First-principles data

compound & case & functional & remark & result \\
\hline
decomposition of adsorbed Mo(PF2)(PF3) to adsorbed Mo(PF3) and adsorbed PF2 on the Mo(110) surface & - & r²SCAN+rVV10//rev-vdW-DF2 & this method puts whole depositions too far uphill & reaction energy with each species adsorbed separately 0.06 eV \\
Si0.5Ge0.5(100) (2×1) reconstruction with one H on each atom of the dimers & etch step H(g) → H (on the site's own Si), with the surface's Ge-Si (the named bond) parted (the first reaction of H• near the Si-Ge back bond of (*Ge)2SiH2; once the site has reacted with 1 H2), Si site with initial d(Si–H) = 1.49, 1.49 Å and d(Si–Ge) = 2.38, 2.38 Å, 1.22 nm² supercell & HSE06-D3(BJ)//r²SCAN+rVV10 with a ωB97M-V cluster correction & not checked against measurements; one random arrangement of the alloy & energy change from the separated reactants to the product -1.28 eV \\
CCHC(C)O* dissociation into CCHCO* and C* on Ru(10-15) & - & RPBE//rev-vdW-DF2 & not checked against measurements & reaction energy with each species adsorbed separately 0.23 eV \\
model ruthenium native oxide, disordered RuO2 on Ru(0001), OH density 3.8 per nm² & reaction AcOH → OAc* + H* (by O-H scission; AcOH = acetic acid), lateral cell area: 1.57 nm² & optB88-vdW//r²SCAN+rVV10 & not checked against measurements; its electronic state is in doubt; one patch of a glass that a learned potential made & ΔE_rxn (separated reactants → adsorbed products) -1.35 eV \\
methylated a-SiO2 representing SiOCH, with surface densities of 2.8 nm⁻² for Si-CH3 and 1.4 nm⁻² for OH & reaction MeSH → SMe* + H* (by S-H scission, opening one of the surface's Si-O bonds; MeSH = methanethiol), lateral cell area: 1.45 nm² & HSE06-D3(BJ)//r²SCAN+rVV10 & not checked against measurements; one patch of a glass that a learned potential made; the slab may have a lower form & ΔE_rxn (separated reactants → adsorbed products) -0.38 eV \\
pristine TiN(100) & reaction Ta(NMe2)5 → Ta(NMe2)4* + NMe2* (Ta(NMe2)5 = pentakis(dimethylamido)tantalum), lateral cell area: 1.16 nm² & RPBE//r²SCAN+rVV10 & not checked against measurements & ΔE, separated reactants → adsorbed products, annealed surface 2.24 eV \\
reaction Ru(Me-amd)2(CO)2* + H* → Ru(Me-amd)(CO)2* + HMe-amd* on Ru/Si-terminated CsCl-type RuSi(110) & HMe-amd: N,N'-dimethylacetamidine, Me-amd: N,N'-dimethylacetamidinate & rev-vdW-DF2 & this method puts whole depositions too far uphill & reaction energy with each species adsorbed separately -2.64 eV \\
Cl-covered W(110) (0.9 Cl atoms per nm² on the terrace) & etch step *WOCl + *Cl → WOCl2(g) (the W is an adatom, and takes Cl from the terrace), lateral cell area of 1.13 nm² & r²SCAN+rVV10 & not checked against measurements & ΔE_rxn (to adsorbed products) 1.09 eV; E(adsorbed product, lowest form found) − E(reactant state) 0.92 eV \\
amorphous Si3N4 with 4.3×10¹⁴ cm⁻² NH2 and 4.3×10¹⁴ cm⁻² NH & reaction [C2H3O2]* + Ru(PhEt)(Et-chd) → [C2H3O2]Ru(PhEt)* + Et-chd (Ru(PhEt)(Et-chd) = (1-ethyl-1,4-cyclohexadiene)(ethylbenzene)ruthenium) at a full inhibitor layer of acetic acid (bound by AcOH + NH2* → C2H3O2* + NH3; 4.3 per nm²), lateral cell area: 1.16 nm² & HSE06-D3(BJ)//r²SCAN+rVV10 & not checked against measurements; its edge-sharing tetrahedra may be unusually reactive; one patch of a glass that a learned potential made; the slab has a lower form & ΔE, separated reactants → separated products 1.97 eV \\
loss of one H atom from adsorbed CH2CHCHC to the Al/Sc-terminated Al3Sc(111) surface, leaving CHCHCHC* and H* & - & optB88-vdW//rev-vdW-DF2 & not checked against measurements & reaction energy with each species adsorbed separately -0.33 eV \\
the reaction NH3* + I* → NH2* + HI* on Ni/Si-terminated NiSi(111) & - & optB88-vdW//rev-vdW-DF2 & not checked against measurements & reaction energy with each species adsorbed separately 1.35 eV \\
reaction Rh(EtCp)(chd)* → Rh(chd)* + (EtCp)* on Rh(111) & chd: 1,3-cyclohexadiene & r²SCAN+rVV10//rev-vdW-DF2 & this method puts whole depositions too far uphill; the slab's lower magnetic state isn't used & reaction energy with each species adsorbed separately -2.21 eV \\
otherwise adsorbate-free Ge(001)-(2×1) & reaction SiH2Cl* → SiH2* + Cl* (decomposition of an adsorbed fragment; the group's Cl moves to a surface Ge atom that is three or more bonds from its site, and its Si atom bonds to a surface Ge atom that is two bonds from its site) at the two atoms of one dimer (Ge-SiH2Cl and Sn-Cl), 2.56 nm² slab cell & rev-vdW-DF2//r²SCAN+rVV10 & not checked against measurements & ΔE_r (product at best site found) 0.13 eV \\
surface reaction Mo(OH)Cl2(ads) → MoCl2(ads) + OH(ads) on Mo/N-terminated β-Mo2N(001) & - & r²SCAN+rVV10//rev-vdW-DF2 & this method puts whole depositions too far uphill & reaction energy with each species adsorbed separately 0.29 eV \\
reaction MoO2Cl2* + SiCl3* → MoO2Cl* + SiCl4* on the Si-terminated tetragonal MoSi2(112) surface & - & RPBE//rev-vdW-DF2 & this method puts whole depositions too far uphill; the surface itself rearranges & reaction energy with each species adsorbed separately 0.01 eV \\
transfer of SiCl from adsorbed cyclo[CH(SiCl)CHCHCHCH] to the Ni-terminated (100) face of δ-Ni2Si (axis order b < a < c) to leave adsorbed Cp & - & optB88-vdW//rev-vdW-DF2 & not checked against measurements & reaction energy with each species adsorbed separately 0.14 eV \\